With r2SCAN meta-GGA, we obtain for C6H6BFO2 (P21/c) (+1% biaxial strain in the (010) plane) a theoretical band gap Eg of 4.14 eV.